Simulation summary

[MS1] CaPtRuSi2 (#119): density of states N(E) averaged over approximately EF ± 0.2 eV = 0.293 states/eV per atom
[r²SCAN+rVV10] titanium monosulfide (#194), -0.8% biaxial strain in the (10-10) plane (remark: doubtful: the average over energy may be far from the value at the Fermi level itself, and can even change the other way): density of states N(E) averaged over approximately EF ± 0.2 eV = 0.603 states/eV per atom
[DFT-r2SCAN] V2GaC (R3m): density of states N(E) averaged over approximately EF ± 0.2 eV = 0.527 states/eV per atom, Fermi-surface average of vF = 3.273 10⁵ m/s
[optB86b-vdW] Sn2HfTe6 (C2/m): density of states N(E) averaged over approximately EF ± 0.2 eV = 0.688 states/eV per atom
[DFT (LDA)] Ba2CuGe2Zn (#187): density of states N(E) averaged over approximately EF ± 0.2 eV = 0.516 states/eV per atom
[SCAN+rVV10] AlBaPt4 (#216): density of states N(E) averaged over approximately EF ± 0.2 eV = 0.282 states/eV per atom
[GAM] CuMo2Rh (#47), on the lattice of Mo2RhPt: density of states N(E) averaged over approximately EF ± 0.2 eV = 0.772 states/eV per atom, Fermi-surface average of vF = 3.852 10⁵ m/s
[DFT-r2SCAN] Pt2W (#139) (remark: doubtful: the average over energy may be far from the value at the Fermi level itself, and can even change the other way): density of states N(E) averaged over approximately EF ± 0.2 eV = 0.495 states/eV per atom